Crystal & Space group & System & Method & Result \\
\hline
Mg2Zn2Mo5N9 & R3m & - & r2SCAN meta-GGA & formation energy -0.69 eV per atom \\
Na2Ti3O7 & P21/m & gap: G0W0 & the Bethe-Salpeter equation (on r2SCAN's bands) & binding energy of the lowest singlet exciton by the Bethe-Salpeter equation 1.237 eV; height of the first bright exciton above the lowest singlet 355 meV; separation of the lowest singlet from the first that isn't dark 202 meV \\
Rb2(NO2)Cl & Pmc21 & - & r2SCAN meta-GGA & electronic permittivity by r2SCAN 2.44 \\
Tl2Cu2ZrS4 & C2/m & - & HSE06 hybrid DFT & calculated least direct gap 1.06 eV \\
TiNbRu2 & Fm-3m & - & isotropic Eliashberg theory in PBEsol & superconducting temperature by isotropic Eliashberg theory 19.2 K \\
HgPb5Bi2 & Pmmm & - & PBEsol, at 300 K with vibrations & volume at 300 K with vibrations by PBEsol 30.25 Å³ per atom \\
Er2AlSi2 & Immm & - & PBEsol, fully quasi-harmonic & mean linear thermal expansion at 300 K in the full quasi-harmonic approximation by PBEsol 10.9 10⁻⁶/K \\
Pt3Sn2Se6 & P3m1 & - & HSE06 hybrid DFT & calculated band gap 0.97 eV \\
CsCu2Cl3 & Cmcm & - & r2SCAN+rVV10 & formation energy -1.21 eV per atom \\
Ac2PBr & R-3m & - & r2SCAN meta-GGA & volume 32.3 Å³ per atom \\
NaCoC4O4 & P-43m & - & HSE06 hybrid DFT & calculated band gap 5.39 eV \\
Sc2SeI2 & P-3m1 & - & r2SCAN meta-GGA & magnetic moment 0.00 μB per atom \\
Ca2Rh2H5 & P4/mmm & - & r2SCAN meta-GGA & product of λ and the phonons' mean square energy in r2SCAN 1807 meV²; logarithmic mean energy of the phonons that couple in r2SCAN 53.3 meV; thermodynamic critical field at 0 K 0 mT \\
CsLiTe & Pmma & - & r2SCAN+rVV10 & magnetic moment 0.00 μB per atom \\
In4Te7Cl2 & P2/m & - & r2SCAN+rVV10 & formation energy -0.56 eV per atom \\
Ca2MgCd & Fm-3m & - & r2SCAN, from the optical spectrum & plasma energy of the free electrons 5.76 eV \\
Mn2FeCoNi & Cmcm & - & r2SCAN meta-GGA & volume 12.4 Å³ per atom \\
AlAsSe3 & Cmc21 & - & r2SCAN+rVV10, averaged at 300 K & mean hole mass 0.69 mₑ \\
PbGa2S4 & I4 & - & r2SCAN meta-GGA & electronic permittivity 6.92 \\
NaSbIF3 & P-1 & - & r2SCAN meta-GGA & electronic permittivity by r2SCAN 3.67 \\
BaCu2Zn & R-3m & - & DFT (PBEsol) & formation energy -0.10 eV per atom \\
La7Lu & P63/mmc & - & PBEsol, Reuss's bound at 300 K & Reuss bulk modulus at 300 K by PBEsol 28.9 GPa \\
K2AgSb & Cmcm & - & r2SCAN meta-GGA & electronic permittivity 6.57 \\
MgPtTe & F-43m & - & r2SCAN meta-GGA & volume 21.4 Å³ per atom \\
Sr2Cu2Hg & R-3m & wavelength: 555, thickness: 10 & DFT (PBEsol) & yellowness b* 13; chroma C* 14; share of sunlight that a flat surface absorbs 33 %; transmittance of daylight through a film 10 nm thick 48 %; width of the hyperbolic range of photon energy 0.00 eV; contrast of the reflectance between polarisations at 555 nm 14 points \\
CsGeF3 & R3m & - & HSE06 hybrid DFT & calculated band gap 5.03 eV \\
YAlO3 & R-3c & - & HSE06 hybrid DFT & calculated band gap 6.75 eV \\
ilmenite TiSnO3 & - & - & r2SCAN, averaged at 300 K & mean hole mass 0.48 mₑ \\
PtPS & P21/c & - & r2SCAN meta-GGA & formation energy -0.60 eV per atom \\
LiMgIrAl & P4/nmm & - & r2SCAN meta-GGA & phonon-limited resistivity at 300 K 7.5 μΩ cm \\
MnOs & Pm-3m & - & r2SCAN meta-GGA & formation energy -0.05 eV per atom \\
LiCdBSe3 & Cc & - & r2SCAN meta-GGA & density 4.33 g/cm³; energy above competing phases 55 meV/atom; cohesive energy 3.39 eV/atom \\